Simulation summary

When Ni₂GeO₄ [Fd3̄m, no. 227] is calculated with r2SCAN+U, by a search for non-collinear orders, the total magnetic moment allowing for noncollinear order is 0.00 μB per formula unit.
We ran r2SCAN+U, by a search for non-collinear orders on RbNiAsO4 [R-3] and found that its total magnetic moment allowing for noncollinear order is 0.00 μB per formula unit.